DFT results

WO(PO4) [P212121] by r2SCAN+U => m_h* (∥ b) 1.3 mₑ, a-axis hole mass m_h,a 1.6 mₑ, m_h* along c 2.5 mₑ
C4H18B10N2 [C2/c, #15] by r2SCAN+rVV10 => hole effective mass at 12° from the normal to the bc plane 1.7 mₑ, m_h* (∥ b) 5.3 mₑ, hole effective mass at 12° from the c axis 8.0 mₑ
Fr3AuCl2 [Immm, #71] by r2SCAN+rVV10 => m_h* (∥ b) 0.40 mₑ, a-axis hole mass m_h,a 2.5 mₑ
ordered Cs0.5RbK0.5TeO3 [P321, #150] by r²SCAN => hole eff. mass (ab plane) 6.0 mₑ, m_h* along c 40 mₑ
CuCrZrS4 [Cm] by r²SCAN => hole effective mass m_h* at 13° from the (001) normal 1.0 mₑ, hole effective mass at 13° from the a axis 1.5 mₑ, m_h* (∥ b) 1.8 mₑ
Li2RaSiS4 [I-42m, #121] by r²SCAN => hole eff. mass (ab plane) 1.2 mₑ, m_h* along c 1.2 mₑ
PuHCl6 [C2/c, #15] by r2SCAN+rVV10 => hole effective mass at 6° from [10−1] 4.4 mₑ, m_h* (∥ b) 22 mₑ, hole effective mass at 6° from [101] 42 mₑ
Bi3Te2Cl10 [P-1, #2] by r2SCAN+rVV10 => m_h* (∥ b) 3.5 mₑ, hole effective mass m_h* at 11° from the (001) normal 14 mₑ, hole effective mass at 11° from the a axis 22 mₑ